When a 5-atom molybdenum nucleus on the clean IrO2(110) surface (lowest-energy structure lying parallel to the surface) is calculated with r²SCAN+rVV10 (remark: the thin slab distorts), the min. d(Mo–Mo), intracluster is 2.30 Å, the nearest-neighbor distance to a surface O atom is 1.94 Å, the Bader net charge on the supported cluster (positive = electron-deficient) is 4.16 e, the net spin magnetisation of the cluster by Hirshfeld partitioning is 3.2 Bohr magnetons and the binding energy of the cluster to the surface, relative to the free cluster in the same frozen geometry (positive if bound) is 18.49 eV.